Computed values

crystal & method & volume per atom [A^3/atom] \\
\hline
L21-Ni2TiAl & r2SCAN meta-GGA & 12.5 \\